First-principles data

surface-hydroxylated m-ZrO$_2$(-111) (4.5 OH_br/nm²), surface Zr atom (bonded to 6 O, and to C of the adsorbate; 1.2 Å below the adsorbate-free surface's top heavy atom) beside intact adsorbed 1,3-dimethylimidazol-2-ylidene, coverage 0.75 per nm²; HSE06 ΔSCF on r²SCAN+rVV10 geometries (remark: its lab check passed, but had no case like this; a bond of the surface opens; less sure for a transition metal in a compound); Zr 3d5/2 core-level shift with respect to the substrate line: 0.13 eV